First-principles data

## Sc2ZrPd (P4/mmm, tetragonal), +0.5% equibiaxial strain in (001)
LDA results
remark: doubtful: the average over energy may be far from the value at the Fermi level itself, and can even change the other way
electronic DOS in a window of about ±0.2 eV centered on the Fermi energy: 1.150 states/eV per atom

## TaMo3 (Immm, orthorhombic), ε_[001] = +2%, uniaxial
optB88-vdW results
electronic DOS in a window of about ±0.2 eV centered on the Fermi energy: 0.504 states/eV per atom
average Fermi velocity: 7.284 10⁵ m/s

## InGaSe3 (P63/mmc, hexagonal), in the InGaS3 lattice
r²SCAN+D4 results
electronic DOS in a window of about ±0.2 eV centered on the Fermi energy: 0.038 states/eV per atom

## V2WSi6 (C222, orthorhombic), ε_[001] = +1%, uniaxial
HSE06 results
electronic DOS in a window of about ±0.2 eV centered on the Fermi energy: 0.270 states/eV per atom
energy relative to the unstrained structure: 1.949 meV/atom
uniaxial stress (tension positive): 4.558 GPa

## AlRh (C2/m, monoclinic), in the AlCu lattice
r2SCAN results
electronic DOS in a window of about ±0.2 eV centered on the Fermi energy: 0.473 states/eV per atom

## LaLu3As4 (Cmmm, orthorhombic)
TM results
electronic DOS in a window of about ±0.2 eV centered on the Fermi energy: 0.110 states/eV per atom

## TiNiCu2 (P21/m), +0.5% biaxial strain in the (001) plane
SG4 results
electronic DOS in a window of about ±0.2 eV centered on the Fermi energy: 0.684 states/eV per atom

## CoSi (C2/m, monoclinic)
optB88-vdW results
electronic DOS in a window of about ±0.2 eV centered on the Fermi energy: 0.490 states/eV per atom

## Co2AuSn (P4/mmm, tetragonal), -1% equibiaxial strain in (100)
LDA (VWN) results
electronic DOS in a window of about ±0.2 eV centered on the Fermi energy: 0.911 states/eV per atom
average Fermi velocity: 1.920 10⁵ m/s
spin polarisation near the Fermi level: -62.79 %
maximum local spin moment: 0.620 μB

## CaCrCoC2 (I-4m2)
MS-PBEl results
electronic DOS in a window of about ±0.2 eV centered on the Fermi energy: 0.383 states/eV per atom
spin polarisation near the Fermi level: 13.27 %
maximum local spin moment: 1.477 μB

## ErOs2 (Fd-3m, cubic)
r2SCAN results
electronic DOS in a window of about ±0.2 eV centered on the Fermi energy: 0.922 states/eV per atom
spin polarisation near the Fermi level: 10.86 %
maximum local spin moment: 2.889 μB

## TiZr2N (Immm, orthorhombic)
LDA results
electronic DOS in a window of about ±0.2 eV centered on the Fermi energy: 0.809 states/eV per atom
average Fermi velocity: 2.807 10⁵ m/s

## MnIrZn4 (Immm, orthorhombic)
optB88-vdW results
remark: not the ground state
electronic DOS in a window of about ±0.2 eV centered on the Fermi energy: 0.495 states/eV per atom
spin polarisation near the Fermi level: -43.42 %
maximum local spin moment: 3.464 μB

## TiPt3Li2 (Cmmm, orthorhombic), in the TiPt3Au2 lattice
HISS+SOC results
electronic DOS in a window of about ±0.2 eV centered on the Fermi energy: 0.305 states/eV per atom

## W4Mn3 (R-3m, rhombohedral)
HSE06 results
electronic DOS in a window of about ±0.2 eV centered on the Fermi energy: 0.422 states/eV per atom
spin polarisation near the Fermi level: -17.26 %
maximum local spin moment: 3.962 μB

## Ti3Rh (Cmcm, orthorhombic)
PBEsol results
electronic DOS in a window of about ±0.2 eV centered on the Fermi energy: 1.010 states/eV per atom
G_VRH: 63.21 GPa
modulus of elasticity (Hill average): 167.2 GPa
Hill-averaged Poisson ratio: 0.323
vL (polycrystal): 5.987 km s⁻¹
transverse wave speed cT in a polycrystalline solid: 3.062 km s⁻¹